DFT results

compound, space group, system, functional, remark, result
tetragonal Cu2ErSi2, "I4/mmm, #139", "(100) surface plane, t_film = 7.8 Å", DFT (PBEsol), -, spin polarization P close to the Fermi level -76.18 %; largest on-site spin moment 2.590 Bohr magnetons
α-copper(II) orthovanadate, "P-1, #2", -, DFT (PBEsol), "doubtful: the cells may be in different spin or electronic states, so their differences needn't come from the stated change", spin polarization P close to the Fermi level -37.26 %